Calculated properties

With HSE06, we obtain for B<sub>5</sub>AlN<sub>4</sub>P<sub>2</sub> [R3, No. 146] ((0001) plane strained biaxially by +0.5%) a (0001) out-of-plane strain of -0.271 %.
Calculations on RbLiMoO4 [P31c] (+1% biaxial strain in the (0001) plane) with HSE06 yield a (0001) out-of-plane strain of -0.500 %.
Calculations on CaYSe<sub>2</sub> [R-3m, No. 166] ((0001) plane strained biaxially by +1.5%) with r2SCAN yield a (0001) out-of-plane strain of -1.305 %.
With r²SCAN+D3(BJ), we obtain for TaSn<sub>3</sub>SSe<sub>7</sub> [P3m1, No. 156] ((0001) plane strained biaxially by +1%) a (0001) out-of-plane strain of -0.703 %.
With r²SCAN+D3(BJ), we obtain for NbW<sub>3</sub>S<sub>3</sub>Se<sub>5</sub> [P3m1, No. 156] ((0001) plane strained biaxially by -1%) a (0001) out-of-plane strain of 0.387 %.
Calculations on In<sub>4</sub>Ga<sub>2</sub>Te<sub>3</sub>Se<sub>3</sub> [P3m1, No. 156] ((0001) plane strained biaxially by -2.4%) with HSE06+D3 yield a (0001) out-of-plane strain of 1.628 %.
Calculations on LiAg2PCl6 [R3] (-2% biaxial strain in the (0001) plane) with HSE06+D3 yield a (0001) out-of-plane strain of 2.951 %.
With r2SCAN, we obtain for Ta<sub>3</sub>MoN<sub>2</sub> [P3m1, No. 156] ((0001) plane strained biaxially by -3%) a (0001) out-of-plane strain of 3.995 %.
Calculations on Mo4SeTe7 [P3m1] (-3.6% biaxial strain in the (0001) plane) with r²SCAN+rVV10 yield a (0001) out-of-plane strain of 1.924 %.
With r2SCAN, we obtain for MoAu<sub>5</sub> [P-62m, No. 189] ((0001) plane strained biaxially by +1%) a (0001) out-of-plane strain of -0.965 %.
With r2SCAN, we obtain for Hf<sub>2</sub>CAs [P6<sub>3</sub>/mmc, No. 194] ((0001) plane strained biaxially by +2%) a (0001) out-of-plane strain of -1.284 %.
Calculations on LaNiO3 [R-3c] (+1.5% biaxial strain in the (0001) plane) with r2SCAN yield a (0001) out-of-plane strain of -1.182 %.
Calculations on LaPdCuZn [R3m] (-1% biaxial strain in the (0001) plane) with r2SCAN yield a (0001) out-of-plane strain of 1.120 %.
With r2SCAN, we obtain for Mg<sub>3</sub>IrO<sub>6</sub> [R-3, No. 148] ((0001) plane strained biaxially by -1%) a (0001) out-of-plane strain of 1.049 %.
With r2SCAN, we obtain for Li<sub>14</sub>MnCuO<sub>9</sub> [P3, No. 143] ((0001) plane strained biaxially by +1%) a (0001) out-of-plane strain of -0.749 %.
With PBEsol, we obtain for NpH<sub>3</sub> [P-3m1, No. 164] ((0001) plane strained biaxially by +1.2%) a (0001) out-of-plane strain of -0.398 %.
With PBEsol, we obtain for Fe<sub>3</sub>Ni<sub>5</sub> [R-3m, No. 166] ((0001) plane strained biaxially by +1.6%) a (0001) out-of-plane strain of -0.853 %.
With PBEsol, we obtain for CoAg [R-3m] (-0.8% biaxial strain in the (0001) plane) a (0001) out-of-plane strain of 0.596 %.
Calculations on HfCoNiSi<sub>3</sub> [R3m, No. 160] ((0001) plane strained biaxially by +0.5%) with r2SCAN yield a (0001) out-of-plane strain of -0.447 %.
With r²SCAN+D3(BJ), we obtain for W<sub>2</sub>MoS<sub>2</sub>Se<sub>2</sub>Te<sub>2</sub> [P3m1, No. 156] ((0001) plane strained biaxially by -1.5%) a (0001) out-of-plane strain of 0.530 %.
With r2SCAN, we obtain for ScTe [P63/mmc] (-1% biaxial strain in the (0001) plane) a (0001) out-of-plane strain of 1.064 %.
With r²SCAN+rVV10, we obtain for SiBi4Se7 [P-3m1] (-4.5% biaxial strain in the (0001) plane) a (0001) out-of-plane strain of 4.410 %.
With r2SCAN, we obtain for Hf4AlC2Se [P-6m2] (+1.5% biaxial strain in the (0001) plane) a (0001) out-of-plane strain of -0.839 %.
Calculations on Hf<sub>2</sub>NbSe<sub>2</sub>Te<sub>4</sub> [P3m1, No. 156] ((0001) plane strained biaxially by +3%) with r²SCAN+D3(BJ) yield a (0001) out-of-plane strain of -1.562 %.
Calculations on HfMnC [P-62m] (-0.8% biaxial strain in the (0001) plane) with r2SCAN yield a (0001) out-of-plane strain of 0.417 %.
With PBEsol, we obtain for UHg<sub>2</sub> [P6/mmm, No. 191] ((0001) plane strained biaxially by +2.4%) a (0001) out-of-plane strain of -1.624 %.
Calculations on Ga4AlN2As3 [R3m] (+1% biaxial strain in the (0001) plane) with r2SCAN yield a (0001) out-of-plane strain of -0.481 %.
With r2SCAN, we obtain for SnSiO<sub>4</sub> [P312, No. 149] ((0001) plane strained biaxially by -3%) a (0001) out-of-plane strain of 1.332 %.
Calculations on TiPt<sub>2</sub>S<sub>2</sub>Se<sub>4</sub> [P-3m1, No. 164] ((0001) plane strained biaxially by +1%) with r²SCAN+D3(BJ) yield a (0001) out-of-plane strain of -1.585 %.
With HSE06, we obtain for K<sub>4</sub>CdCl<sub>6</sub> [R-3c, No. 167] ((0001) plane strained biaxially by +1.5%) a (0001) out-of-plane strain of -0.846 %.
With r2SCAN, we obtain for La<sub>6</sub>UO<sub>12</sub> [R-3, No. 148] ((0001) plane strained biaxially by +1.5%) a (0001) out-of-plane strain of -1.130 %.
Calculations on MgZn6Se5Te2 [R3m] (+1.6% biaxial strain in the (0001) plane) with r2SCAN yield a (0001) out-of-plane strain of -1.000 %.